DFT results

compound  space group  system  method  result
ScWO4  Cmmm  (010) surface  r2SCAN+U  adsorption energy of H2O on a metal or metalloid ion -1.04 eV; adsorption energy of CO on a metal or metalloid ion -0.47 eV; adsorption energy of CO on a metal or metalloid ion less that of H2O 0.57 eV
HgInGaO4  #74  (1 1 0) face  r²SCAN  adsorption energy of H2O on a metal or metalloid ion -0.82 eV; adsorption energy of NH3 on a metal or metalloid ion -0.95 eV; adsorption energy of H2O on a metal or metalloid ion less that of NH3 0.14 eV
fergusonite LaNbO4  #15  (0 1 0) face  r²SCAN  adsorption energy of H2O on a metal or metalloid ion -0.93 eV; adsorption energy of NH3 on a metal or metalloid ion -0.90 eV; adsorption energy of H2O on a metal or metalloid ion less that of NH3 -0.03 eV
BaSiO3  P212121  (001) surface  r²SCAN  adsorption energy of H2O on a metal or metalloid ion -0.93 eV; adsorption energy of NH3 on a metal or metalloid ion -0.75 eV; adsorption energy of H2O on a metal or metalloid ion less that of NH3 -0.18 eV